DFT results

| formula | symmetry | system | theory | remark | result |
|---|---|---|---|---|---|
| TiNiZnIn | F-43m, #216 | - | GAM | - | density of states within about 0.4 eV of the Fermi level 0.616 states/eV per atom |
| Zr4CO | Pnc2, #30 | - | HISS | - | density of states within about 0.4 eV of the Fermi level 0.484 states/eV per atom |
| Rh2PdSb | I4/mmm, #139 | platinum atom occupying a rhodium lattice site (Pt_{Rh}), 1 of 16 replaced | DFT (PBEsol) | - | density of states within about 0.4 eV of the Fermi level 0.909 states/eV per atom |
| Sn2CdSeTe2 | C2 | - | optB86b-vdW | - | density of states within about 0.4 eV of the Fermi level 0.237 states/eV per atom |
| RuCo2Cu | P4/mmm | neutral Ru vacancy, 32-atom cell | r²SCAN+rVV10 | - | density of states within about 0.4 eV of the Fermi level 0.626 states/eV per atom; spin polarisation near the Fermi level -32.47 %; net spin moment of the cell 44.14 μB; largest spin moment on one atom 2.115 μB |
| Hf3CSb | Cmcm, #63 | - | hybrid DFT (HSE06) | - | density of states within about 0.4 eV of the Fermi level 0.327 states/eV per atom |
| Ba4Sr5Ir | I4/mmm, #139 | - | r²SCAN+SOC | - | density of states within about 0.4 eV of the Fermi level 1.083 states/eV per atom |
| Si5C | Cm, #8 | antimony atom occupying a silicon lattice site (Sb_{Si}) (site 5 of 10), 3.33% Sb doping | DFT (PBEsol) | - | density of states within about 0.4 eV of the Fermi level 0.123 states/eV per atom |
| ScAg8Zn4 | C2/m, #12 | neutral vacant silver site (Va_{Ag}) (12-fold site), 26-atom simulation cell | DFT (PBEsol) | - | density of states within about 0.4 eV of the Fermi level 0.432 states/eV per atom |
| Sr2Ag3AlSn4 | P-4m2, #115 | neutral antisite aluminum on the tin sublattice (Al_{Sn}) (site 3 of 3), 30-atom simulation cell | r²SCAN+rVV10+SOC | - | density of states within about 0.4 eV of the Fermi level 0.277 states/eV per atom |
| Ta4AlC3 MAX phase | - | magnesium atom occupying a tantalum lattice site (Mg_{Ta}) (6-fold site), 12.5% Mg doping | DFT (r2SCAN) | - | density of states within about 0.4 eV of the Fermi level 0.240 states/eV per atom |
| Ta10Ga6N | P-31m, #162 | aluminum atom occupying a gallium lattice site (Al_{Ga}), 1 of 12 replaced | DFT (r2SCAN) | doubtful: the average over energy may be far from the value at the Fermi level itself, and can even change the other way | density of states within about 0.4 eV of the Fermi level 0.374 states/eV per atom |